Computed values

According to MACE-MPA-0 (machine-learned potential), Cl_S (site 4 of 4) in TiHfS4 in Pc (substitution level 1/16) has a substitution energy E_sub of -0.81 eV.

According to GGA-PBE, V substituting for Zr (next to 6 O) in Zr2O3Se in Pmm2 (1 in 8) has a substitution energy E_sub of 3.53 eV.

At the RPBE level, Sn_Sb in marcasite-type ruthenium diantimonide (substitution level 1/16) (remark: doubtful) shows a substitution energy E_sub of 0.55 eV.

According to revPBE+D3(BJ), Mg_Zn in ilmenite-type zinc metagermanate in R-3 (substitution level 1/8) (remark: doubtful: it includes the strain energy of another functional's geometry) has a substitution energy E_sub of -3.03 eV.

According to GGA-PBEsol, B_C in 3C-silicon carbide (substitution level 1/27) has a substitution energy E_sub of 2.30 eV.

According to PW91, O substituting for N (site 2 of 4) in BaCa3Zn2N4 in Amm2 (1 in 12) (remark: doubtful: it includes the strain energy of another functional's geometry) has a substitution energy E_sub of -2.52 eV.

At the GGA-PBEsol level, Cd_Al in AlGa2N2As in P3m1 (substitution level 1/4) shows a substitution energy E_sub of 1.81 eV.

At the MACE-MPA-0 (machine-learned potential) level, Fe substituting for Ni in hexagonal NiSe in P63/mmc (1 in 16) shows a substitution energy E_sub of 0.26 eV.